Calculated properties

* intermetallic TiCuAl in Imma, #74: r2SCAN meta-GGA modulus of rigidity (G) 92.1 GPa, Young's modulus 225 GPa, transverse contraction ratio 0.22, D_calc 5.29 g/cm3, bulk modulus B 134 GPa, elastic anisotropy (universal index) 0.03
* tantalum nickel arsenide (TaNiAs) in Pnma, #62: r2SCAN meta-GGA modulus of rigidity (G) 74.8 GPa, Young's modulus 200 GPa, transverse contraction ratio 0.34, D_calc 12.4 g/cm3, bulk modulus B 206 GPa, elastic anisotropy (universal index) 0.17